{"formula": "Pd_1 on Pt(111)", "xc": "r2SCAN+rVV10", "remark": "the program warned about an electronic state", "d_min(adatom–Pt) at the lowest-energy adsorption site [angstrom]": 2.57, "adsorption height at the most stable site, measured from the clean surface's topmost atom [angstrom]": 1.93, "net atomic charge from Bader analysis at the most stable site [e]": 0.15, "absolute Hirshfeld spin moment of the adatom at its most stable site [μB]": 0.00, "E_hcp − E_fcc [eV]": 0.175}